First-principles data

1. (101) surface of α-cristobalite SiO₂ with a single-silanol density of 4.9 nm⁻², surface O atom (bonded to H and Si, and to Hf of the adsorbate; level with the adsorbate-free surface's top heavy atom) beside the adsorbed product of the step O-HfCl3* + MeOH → O-HfCl2(OMe)* + HCl (earlier: HfCl4 binds at O-H and loses Cl as HCl), surface coverage 0.61 nm⁻²: PBEsol ΔSCF on r²SCAN+rVV10 geometries (remark: its lab check passed, but had no case like this; the product may have lower forms) O 1s binding energy (referenced to the vacuum level of the adsorbate-free surface, calibrated to one measured line) 539.27 eV, XPS chemical shift of O 1s from the substrate component 1.33 eV
2. hydroxylated monoclinic HfO₂(1̄11) surface (2.3 terminal OH/nm², 2.3 bridging OH/nm²), surface O atom (bonded to 3 Hf, and to Zr of the adsorbate; 1.5 Å below the adsorbate-free surface's top heavy atom) beside the adsorbed product of the step O-H* + ZrCl4 → O-ZrCl3* + HCl, surface coverage 0.76 nm⁻²: r²SCAN ΔSCF on r²SCAN+rVV10 geometries (remark: its lab check passed, but had no case like this; the product may have lower forms) O 1s binding energy (referenced to the vacuum level of the adsorbate-free surface, calibrated to one measured line) 535.10 eV, XPS chemical shift of O 1s from the substrate component -0.11 eV, initial-state contribution to the O 1s core-level shift relative to the substrate peak -0.11 eV, screening component of the substrate-referenced oxygen 1s binding-energy shift 0.00 eV
3. pristine (0001) facet of α-phase Al₂O₃, O atom (bonded to O and Al of the surface) of adsorbed atomic O, surface coverage 0.73 nm⁻²: r²SCAN ΔSCF on r²SCAN+rVV10 geometries (remark: less sure, as electrons probably drifted into a level that the hole pulls down) O 1s binding energy (referenced to the vacuum level of the adsorbate-free surface, calibrated to one measured line) 536.54 eV, XPS chemical shift of O 1s from the substrate component 1.20 eV, screening component of the substrate-referenced oxygen 1s binding-energy shift -0.43 eV
4. hydroxylated wurtzite ZnO(0001) (5.6 bridging OH/nm²), surface O atom (bonded to H and Zn, and to In of the adsorbate; donating an H bond to O; 0.6 Å above the adsorbate-free surface's top heavy atom; one of 2 alike) beside reacted InMe3 (split into C2H6In (on O) and CH3 (on Zn)), surface coverage 0.92 nm⁻²: HSE06 ΔSCF on r²SCAN+rVV10 geometries (remark: its lab check passed, but had no case like this; the slab has an unscreened polarization field; the slab's own field lowers the top's lines by roughly 0.2 eV against the substrate's; other products may be lower) O 1s binding energy (referenced to the vacuum level of the adsorbate-free surface, calibrated to one measured line) 534.14 eV, XPS chemical shift of O 1s from the substrate component 1.03 eV
5. HfO2/SiO2 on Si(001) (model 2), mean line of the regular O atoms inside the amorphous SiO2 on the channel's upper face in a stack: HSE06 ΔSCF (remark: one small model of the interface) O 1s core-electron binding energy (CEBE) from the Si VBM, anchored to one measured line 532.25 eV
6. Ir(111) slab with a p(2×2) array of O adatoms in threefold fcc positions (¼ monolayer), O atom (bonded to H and C; donating an H bond to O) of intact adsorbed acetic acid, surface coverage 0.98 nm⁻²: PBEsol ΔSCF on r²SCAN+rVV10 geometries (remark: at best metastable, as a reacted form is lower) O 1s binding energy (referenced to the Fermi level, calibrated to one measured line) 533.14 eV
7. bare a-InGaZnO₄ surface, surface O atom (bonded to Ga, Zn and In, and to Ga of the adsorbate; 1.7 Å below the adsorbate-free surface's top heavy atom) beside intact adsorbed GaCl3, surface coverage 0.86 nm⁻²: PBEsol ΔSCF on r²SCAN+rVV10 geometries (remark: its lab check passed, but had no case like this; one small patch, and a learned potential made the glass; partly dissociated, with a bond stretched by over 18%) O 1s binding energy (referenced to the vacuum level of the adsorbate-free surface, calibrated to one measured line) 536.77 eV, XPS chemical shift of O 1s from the substrate component 0.68 eV
8. Si(100)-(2×1) with two H atoms per dimer, one at each end, O atom (in C2HF3O2; bonded to H and C) of reacted CF3COOH (inserted into a surface Si-Si bond), surface coverage 0.85 nm⁻²: PBEsol ΔSCF on r²SCAN+rVV10 geometries (remark: other products may be lower) O 1s binding energy (referenced to the vacuum level of the adsorbate-free surface, calibrated to one measured line) 537.97 eV